Relaxed structures from a DFT study of these cases:
- solid Cr(C13H14)(CO)3 (C13H14 has SMILES C=CCC1C(C)=Cc2ccccc21); molecular crystal
- gaseous Cr(C13H14)(CO)3 (C13H14 has SMILES C=CCC1C(C)=Cc2ccccc21)

They can include metastable forms, forms that only their symmetry keeps from distorting, and reference structures, such as a clean host or a free molecule. Many lattices were held, and may come from another functional.

The crystal (Cr(C13H14)(CO)3), relaxed in rev-vdW-DF2 with the lattice free:
{"group": "P2_1/c", "cell": {"a": 12.0, "b": 10.17, "c": 13.146, "beta": 120.34}, "sites": [["C", "4e", 0.0162, 0.71, 0.4971], ["C", "4e", 0.0338, 0.1269, 0.9479], ["C", "4e", 0.0618, 0.2495, 0.1212], ["C", "4e", 0.0628, 0.1039, 0.3856], ["C", "4e", 0.1622, 0.0826, 0.0148], ["C", "4e", 0.1934, 0.2083, 0.1878], ["C", "4e", 0.2153, 0.0383, 0.5998], ["C", "4e", 0.2386, 0.5046, 0.4856], ["C", "4e", 0.2426, 0.1256, 0.1346], ["C", "4e", 0.2687, 0.6452, 0.843], ["C", "4e", 0.2938, 0.194, 0.4974], ["C", "4e", 0.3299, 0.6295, 0.7826], ["C", "4e", 0.3585, 0.519, 0.5807], ["C", "4e", 0.3743, 0.0629, 0.1839], ["C", "4e", 0.4183, 0.5174, 0.7982], ["C", "4e", 0.4652, 0.6022, 0.59], ["Cr", "4e", 0.159, 0.1939, 0.5224], ["H", "4e", 0.0235, 0.1836, 0.661], ["H", "4e", 0.0273, 0.5978, 0.6442], ["H", "4e", 0.1149, 0.7466, 0.5485], ["H", "4e", 0.2021, 0.5498, 0.3993], ["H", "4e", 0.2062, 0.7302, 0.8278], ["H", "4e", 0.2546, 0.2426, 0.2781], ["H", "4e", 0.2796, 0.5748, 0.9104], ["H", "4e", 0.3166, 0.7038, 0.7168], ["H", "4e", 0.4291, 0.0488, 0.369], ["H", "4e", 0.4388, 0.6514, 0.5065], ["H", "4e", 0.4464, 0.0436, 0.8818], ["H", "4e", 0.4494, 0.1386, 0.2045], ["H", "4e", 0.4845, 0.0558, 0.6746], ["H", "4e", 0.4917, 0.6793, 0.6579], ["O", "4e", 0.0011, 0.0461, 0.2965], ["O", "4e", 0.2541, 0.5624, 0.1501], ["O", "4e", 0.3831, 0.2001, 0.4831]]}

A free molecule (16 C, 1 Cr, 14 H and 3 O atoms), relaxed in rev-vdW-DF2:
34
pbc="F F F"
H -0.673 -3.984 -0.278
H -0.041 -4.042 -2.028
H -1.097 -1.891 -2.506
H 0.436 1.73 -2.424
H -2.118 1.793 -3.075
H -3.134 1.688 -1.612
H -2.942 0.269 -2.651
H -3.012 -1.395 -0.864
H -2.056 -2.117 0.441
H -2.017 0.343 0.537
H 3.903 -0.061 0.977
H 2.43 -1.375 2.492
H 2.937 1.181 -0.986
H -0.051 -1.475 2.09
O 0.812 1.176 4.491
O 3.157 3.469 1.876
O -1.03 3.106 1.221
C 0.982 1.185 3.331
C 2.411 2.577 1.739
C -0.121 2.378 1.359
C -0.606 -3.51 -1.261
C -1.194 -2.338 -1.509
C -1.226 0.729 -1.433
C 0.065 1.081 -1.63
C -2.408 1.143 -2.238
C -1.979 -1.552 -0.503
C -1.365 -0.157 -0.204
C 2.838 -0.136 0.761
C 2.003 -0.88 1.62
C 2.292 0.573 -0.351
C 0.594 -0.935 1.394
C 0.909 0.49 -0.597
C 0.058 -0.245 0.298
Cr 1.245 1.18 1.522

A free molecule (16 C, 1 Cr, 14 H and 3 O atoms), relaxed in rev-vdW-DF2:
34
pbc="F F F"
H -3.795 2.381 0.526
H -3.925 0.54 0.772
H -1.621 2.402 1.639
H 1.963 2.275 0.043
H 2.09 2.374 2.674
H 1.844 0.749 3.368
H 0.533 1.935 3.427
H -1.309 0.352 3.155
H -2.159 -0.642 1.96
H 0.281 -0.979 1.864
H -0.167 -0.135 -4.013
H -1.621 -1.79 -2.856
H 1.271 1.449 -2.689
H -1.676 -1.907 -0.345
O 0.727 -4.316 -1.816
O 3.277 -1.455 -3.533
O 2.945 -1.749 0.705
C 0.849 -3.155 -1.714
C 2.399 -1.417 -2.759
C 2.214 -1.608 -0.202
C -3.352 1.461 0.911
C -2.169 1.458 1.527
C 0.87 1.063 1.485
C 1.239 1.488 0.256
C 1.361 1.562 2.799
C -1.498 0.233 2.073
C -0.138 -0.073 1.387
C -0.217 -0.14 -2.925
C -1.04 -1.079 -2.269
C 0.601 0.757 -2.175
C -1.071 -1.147 -0.843
C 0.546 0.717 -0.77
C -0.273 -0.26 -0.108
Cr 1.02 -1.342 -1.556

A free molecule (16 C, 1 Cr, 14 H and 3 O atoms), relaxed in rev-vdW-DF2:
34
pbc="F F F"
H 3.128 2.542 2.049
H 1.389 3.207 2.055
H 2.288 0.274 2.392
H 1.593 -2.528 -0.238
H 1.012 -3.352 2.198
H -0.605 -2.772 2.681
H 0.839 -1.987 3.332
H -0.067 0.285 3.421
H -0.479 1.687 2.42
H -1.434 -0.4 1.517
H 0.867 1.223 -3.731
H -0.582 2.781 -2.44
H 1.658 -0.932 -2.703
H -1.266 2.236 -0.083
O -3.79 1.17 -2.641
O -1.357 -1.688 -4.521
O -2.606 -2.262 -0.489
C -2.763 0.668 -2.382
C -1.286 -1.071 -3.528
C -2.057 -1.428 -1.103
C 2.058 2.345 2.133
C 1.585 1.113 2.328
C 0.405 -1.508 1.277
C 1 -1.667 0.072
C 0.42 -2.455 2.425
C 0.131 0.769 2.447
C -0.362 -0.195 1.332
C 0.616 0.993 -2.696
C -0.205 1.876 -1.964
C 1.063 -0.231 -2.115
C -0.596 1.566 -0.626
C 0.708 -0.524 -0.786
C -0.147 0.368 -0.054
Cr -1.156 -0.104 -1.978
